DFT results

With r2SCAN with semicore states, we obtain for a Ga atom (bonded to 4 O at 1.81 to 1.87 Å) in amorphous In-Ga-O with In:Ga = 1:2 (defect-free quenched configuration #7) (remark: such values missed their lab check; a learned potential made the glass) a gallium-71 quadrupolar coupling C_Q of -16.6 MHz.

With r2SCAN+rVV10, we obtain for Cl-covered Ru(10-10) at a coverage of 13.1 Cl atoms/nm², starting from the clean surface (A = 0.92 nm² per surface cell) (remark: a rebuilt layer, which a real surface needn't reach; r2SCAN+rVV10's magnetism here may be an artefact) a pre-modification mean Bader charge of surface Ru that becomes bonded to 1 added Cl of -0.03 e, a mean net atomic charge (Bader) after modification, surface Ru with 1 added Cl neighbors of 0.16 e, an initial mean bond distance to back-bonded Ru neighbors, intact bonds, for surface Ru that takes up 1 added Cl of 2.643 Å and a mean bond distance from surface Ru carrying 1 added Cl to its back-bonded Ru neighbors, intact bonds, after modification of 2.642 Å.